Computed values

According to PBEsol, a TiNiSi<sub>4</sub>(11-20) slab (space group R-3m) (film thickness 5.5 Å) has a mean distance to the nearest neighbour of 2.324 Å, a distance between the film's outermost nuclei of 3.765 Å and a shortest distance between two atoms of 2.255 Å.
At the HSE06 level, ordered Ta<sub>0.5</sub>Nb<sub>0.5</sub>N (space group Imm2) shows a calculated band gap of 0.90 eV.
At the rev-vdW-DF2 level, TaMoS<sub>4</sub> (space group C2/m) shows a volume of 18.6 Å³/atom.
At the HSE06 level, a (010) slab of monoclinic Ge₃SSeTe (space group #8) (4.0 Å thick film) shows a calculated band gap of 1.63 eV.
At the PBEsol level, a Pb<sub>3</sub>Se<sub>2</sub>Te(010) slab (space group C2/c) (film thickness 19.8 Å) shows an electron affinity of 4.40 eV.
According to PET-OMat-S (machine-learned potential), Ni<sub>2</sub>GaAs (space group Pmn2<sub>1</sub>) has a formation energy of -0.32 eV/atom.
According to HSE06, a neutral Mo vacancy in WMoSe2Te2 (space group P3m1) (24-atom cell) has a net spin moment of the cell of 0.000 μB and a largest spin moment on one atom of 0.000 μB.
According to PBEsol, HfTa<sub>2</sub>O<sub>6</sub> (space group P-3m1) has a density of states within about 0.2 eV of the Fermi level of 0.283 states/eV per atom.
According to r2SCAN, a (11-20)-oriented surface of rhombohedral InGaAl₂P₄ (space group R3m) (5.9 Å thick film) (remark: doubtful: it includes the strain energy of another functional's geometry) has a surface energy of 0.94 J/m2.
At the r2SCAN level, an ordered W<sub>0.5</sub>Mo<sub>0.5</sub>(010) slab (space group Cmmm) (film thickness 13.5 Å) shows a work function of 4.73 eV.
At the r2SCAN level, alpha-LiBi shows a density of states within about 0.4 eV of the Fermi level of 0.312 states/eV per atom.
According to HSE06@PBE, a GeSi<sub>5</sub>(100) slab (space group Imm2) (H-passivated thin film, t = 3.9 Å) has an ionization energy of 5.52 eV.
According to PBE, TiBiAlRuO<sub>6</sub> (space group R3) has a mean electron effective mass of 3.40 m_e.
According to PET-OMAD-S (machine-learned potential), Ge<sub>3</sub>As<sub>4</sub> (space group P-43m) has a shear modulus (Hill average) of 23.18 GPa, a Young's modulus (Hill average) of 59.83 GPa, an elastic constant C11 of 67.94 GPa, an elastic constant C12 of 37.46 GPa, an elastic constant C44 of 30.71 GPa and a Poisson's ratio (Hill average) of 0.291.
According to GFN1-xTB (tight binding), AlGaAs2 (space group P4/mmm) has a bulk modulus of 78 GPa.
At the HSE06@PBE level, a (110)-oriented film of HfSnS<sub>4</sub> (approx. thickness: 8 Å, orientation: {100} (parent cubic basis), substitution: O for outermost S) shows an ionization energy of 6.51 eV.